In₆AsSb₅(110) surface (space group Amm2) (8.4 Å thick layer) was studied in r²SCAN (remark: doubtful), where its electron work function equals 4.18 eV.

The (10-10) surface of ScInTe2 (space group R-3m) (10.8 Å film) was studied in N12, where its electron work function equals 3.42 eV.